DFT results

formula & space group & case & functional & atomic volume [Å³ per atom] \\
\hline
Cr4N & Cmmm & at 2.5 GPa & MACE-MPA-0 (machine-learned potential) & 10 \\